Calculations on the Ca-Ni-Au-Ga compound Ca2NiAu3Ga4 (P-4m2, #115) with PBEsol+DMFT yield a largest lasting moment of a d shell in the paramagnet of 0.090 μB, a largest instantaneous moment of a d shell of 0.966 μB and a mass enhancement of the quasiparticles of 1.090. Calculations on W2MoSe4Te2 (P3m1, #156) (biaxial ε∥ = -0.75%, (0001) plane) with PBEsol+DMFT yield a largest lasting moment of a d shell in the paramagnet of 0.000 μB and a largest instantaneous moment of a d shell of 1.754 μB.